DFT results

Compound  Space group  Case  Theory  Vacuum work function [eV]
Rh1 V7(100) surface  I4/mmm  6.3 Å thick film  r2SCAN  4.8